Calculated properties

Nb (space group Im-3m)
functional: PBEsol on rescaled r2SCAN geometries
bulk density of states at the Fermi energy: 1.44 states/(eV atom)

hydrogenated a-SiCN containing 39 atom % H (Si36N22C28H54 supercell), reaction Si-H + H2 → Si-H + H2 of one molecule with one Si-H bond, cleavage of one 1.46 Å bond chosen for a low-lying product, between an attacked Si bonded to 1 H and 3 N and a leaving H bonded to 1 Si
functional: rev-vdW-DF2 on r2SCAN+rVV10 geometries
remark: barely checked against measurements; the glass is a bond-switching model; other bonds change too; probably about 0.2 eV too low, to judge by coupled cluster on molecules
E_TS (vs. free gas + empty glass): 2.95 eV
ΔE‡ relative to the molecule's lowest minimum beside the bond: 2.96 eV

MgO (space group Fm-3m), Cu on Mg's site, charge -1
functional: HSE06 (partly with r2SCAN force constants) + T-matrix
remark: not checked against measurements; the defect's scattering is probably a little low; a weak resonance can come from the cell's size
resonant frequency of phonon–defect scattering: 3.2 THz

amorphous In-Ga oxide (In:Ga = 1:2), Ga atom (bonded to 4 O; 3.85 Å from the defect) at interstitial H (charge -1; as H on metal; nearest metals In at 1.8 Å, Ga at 1.9 Å, Ga at 3.2 Å, In at 3.3 Å and Ga at 3.7 Å)
functional: DFT (r2SCAN)
remark: not checked against measurements; a learned potential made the glass; usually not the lowest form at this charge; without the cell's charged background, about 0.2 eV higher per unit of positive charge; with the core hole its sign may differ
Ga 1s binding energy shift in the initial-state approximation, relative to the Ga mean in the pristine film: 0.14 eV
change in the atom's initial-state Ga 1s binding energy on introducing the defect: 0.01 eV

H3O⁺-assisted cleavage of the Si–N bond of SiF3-NHSiH3 (a Si3N4 model cluster) by H3PO4 in water, with 3 extra water molecules treated explicitly, 1 mol L⁻¹ preassembled etchant, via an associative pathway
functional: r2SCAN-D4/SMD//B3LYP-D4
remark: this method missed its lab check
ΔG(separated reactants → reactant complex) at 25 °C: 26.6 kJ/mol
Gibbs free energy of the first intermediate (adduct) relative to the separated reactants at 25 °C: 14.8 kJ/mol
ΔG(separated reactants → TS2) at 25 °C (H transfer): 23.0 kJ/mol
Gibbs free energy change from the separated reactants to the second intermediate, an adduct, at 25 °C: -17.2 kJ/mol
TS3 free energy relative to the reactants at infinite separation (Si-O bond-forming step with H transfer, T = 25 °C): -4.7 kJ/mol
Gibbs free energy of the third intermediate (adduct) relative to the separated reactants at 25 °C: -40.1 kJ/mol

WO3(001) (monoclinic, clean surface), ordered monolayer of the thiol C11H24OS (R-SH → RS* + H*, R = 11-hydroxyundecyl, H* on a surface anion)
functional: BEEF-vdW on rev-vdW-DF2 geometries
remark: not checked against measurements; a small difference, which magnifies errors; at one density or more, protons moved, so the layer isn't quite the equation's product
differential reaction energy per molecule from 1.84 to 3.69 molecules/nm² (negative = favorable): -1.4 eV

SiF3-OSiH3 + OH⁻ + N(CH3)4⁺ reaction (aqueous, Si-O cleavage, SiO2 cluster model), with 3 extra water molecules treated explicitly, 1 mol L⁻¹ preassembled etchant, via an associative pathway
functional: LC-ωPBE-D3(BJ)/SMD//B3LYP-D4
remark: this method missed its lab check
ΔG(separated reactants → reactant complex) at 25 °C: 31.3 kJ/mol
Gibbs free energy of the first intermediate (adduct) relative to the separated reactants at 25 °C: -80.7 kJ/mol
relative free energy of TS2 at 25 °C (Si-O bond formation, separated reactants taken as zero): -46.3 kJ/mol
Gibbs free energy change from the separated reactants to the second intermediate, an adduct, at 25 °C: -54.6 kJ/mol
Gibbs free energy change at 25 °C from the separated reactants to the third transition state (2 H transfers): -12.7 kJ/mol
Gibbs free energy of the third intermediate (adduct) relative to the separated reactants at 25 °C: -30.8 kJ/mol

rhombohedral LaAlO3 (space group R-3c), Pt-on-Al substitution
functional: DD-RSH-CAM
remark: this charge state isn't settled
Pt–O nearest-neighbour bond length for charge 0: 1.99 Å
off-centre displacement of the Pt atom at charge 0: 0.00 Å
Pt–O nearest-neighbour bond length for charge -1: 2.13 Å
off-centre displacement of the Pt atom at charge -1: 0.00 Å
Pt–O nearest-neighbour bond length for charge -3: 1.94 Å
off-centre displacement of the Pt atom at charge -3: 1.05 Å

a-Si3N4 with an areal density of 4.3 per nm² for NH2 and 4.3 per nm² for NH, reaction [C2H3O2]* + HfCp2Me2 → Me* + [C2H3O2]Hf(C5H5)2Me (HfCp2Me2 = bis(cyclopentadienyl)dimethylhafnium) at a full inhibitor layer of acetic acid (bound by AcOH + NH2* → C2H3O2* + NH3; 4.3 per nm²), at a gas pressure of 10 Pa, in a 1.16 nm² simulation cell
functional: transition-state theory on rev-vdW-DF2//r2SCAN+rVV10
remark: not checked against measurements; from a constrained structure, not a true saddle; its edge-sharing tetrahedra may be unusually reactive; one patch of a glass that a learned potential made; other bonds change too; the slab has a lower form; the true top may be higher; with estimated vibrations
lg(r_net / s⁻¹) per site, competing pathways excluded, T = 150 °C: -24.8
lg(r_net / s⁻¹) per site, competing pathways excluded, T = 250 °C: -20.6
lg(r_net / s⁻¹) per site, competing pathways excluded, T = 350 °C: -17.8

a free-standing (010) film of 6 cation layers cut from polar orthorhombic (Pca21) HfO2, polar axis c, with 1 × (O replaced by 2 F) on each face per 26 Å² cell
functional: HSE06 on r2SCAN+rVV10 geometries
remark: this method missed its lab check; the k-mesh can miss a band edge
ionisation energy from the bulk band edge (mean of both faces): 9.93 eV

step from cyclo[CCHCHCH(O)CHCH]* and O* (initial state) to cyclo[CCCHCH(O)CHCH]* and OH* (final state) on the Ru(10-15) facet
functional: harmonic transition-state theory on RPBE//rev-vdW-DF2
log10 of the forward rate coefficient in s⁻¹ per surface site at 200 °C, for unit coverages of the reactants: -3.6
log10 of the forward rate coefficient in s⁻¹ per surface site at 300 °C, for unit coverages of the reactants: -0.6
log10 of the forward rate coefficient in s⁻¹ per surface site at 400 °C, for unit coverages of the reactants: 1.5
base-10 logarithm of the per-site reverse rate constant in s⁻¹ at 300 °C and unit coverages: 2.3

amorphous 5:1:3 indium-gallium-zinc oxide, O atom (bonded to 3 In and 1 Zn; 3.99 Å from the defect) at interstitial H (charge -1; as H on metal; nearest metals In at 1.9 Å, In at 1.9 Å, In at 2.5 Å, In at 2.8 Å and Zn at 3.3 Å)
functional: HSE06 on r2SCAN geometries
remark: such values missed their lab check; a learned potential made the glass; usually not the lowest form at this charge
¹⁷O C_Q: 2.92 MHz

model of the native oxide film on cobalt, wurtzite CoO(0001) with bridging OH at a surface density of 5.7 nm⁻², reaction Ru(EtCp)2 → C14H17Ru* + H* (by C-H scission, and then H2O leaves to the gas; Ru(EtCp)2 = bis(ethylcyclopentadienyl)ruthenium) at a full inhibitor layer of aniline (bound by aniline + OH* → C6H6N* + H2O; 3.6 per nm²), less one molecule per cell,, cell footprint 1.40 nm²
functional: HSE06-D3(BJ)//r2SCAN+rVV10
remark: not checked against measurements; an unconfirmed saddle; the reference layer relaxed to a lower form
E_TS relative to the separated reactants: 0.87 eV
activation energy E_a referenced to the adsorbed state: 1.98 eV
shift of the transition-state energy by the inhibitor, inhibited less uninhibited surface, each at its best site: 0.72 eV

aqueous cleavage of the Si-O bond of Si(CH3)2-O in the ring Si(CH3)2O(SiH2O)2 (a cluster model of a low-k organosilicate) by water, 3 additional explicit water molecules, pure water, direct pathway without an adduct
functional: LC-ωPBE-D3(BJ)/SMD//B3LYP-D4
remark: this method missed its lab check; the change with temperature is unreliable
per-bond log10 TST rate (rate in s⁻¹) in water alone at T = 80 °C: -8.2
per-bond log10 TST rate (rate in s⁻¹) in water alone at T = 160 °C: -5.8

one Ta atom on free-standing monolayer InSe with one Se vacancy in the upper face
functional: r2SCAN+rVV10
remark: this method missed its lab check; a lower state that displaces an atom of the sheet isn't counted
E_b at the lowest-energy site, relative to the free atom (positive = bound): 4.99 eV
energy change on moving one Ta atom from the bulk to its most stable site: 3.31 eV
energy at the most stable site relative to an adatom on the pristine sheet: -0.47 eV

adsorbed NH3 on Si-terminated Mo5Si3(110)
functional: RPBE//rev-vdW-DF2
remark: the same calculation in rev-vdW-DF2 missed its lab check
adsorption energy, with more negative values meaning stronger binding: -0.44 eV